## Mg_Ga substituent at a Ga dangling-bond site with three N back-bonds near the Si3N4/polar-Al0.25Ga0.75N interfaces, 0.6 Å into the Al0.25Ga0.75N from interface 1, the metal face, (0001), of Al0.25Ga0.75N against Si3N4
HSE06 hybrid DFT results
remark: one site in one model; a hybrid's energy for a metal is a doubtful reference; not checked against measurements
passivation reaction energy (negative if exothermic) exchanging atoms with hcp Mg and α-Ga (Fermi level at mid-gap of Al0.25Ga0.75N): -0.70 eV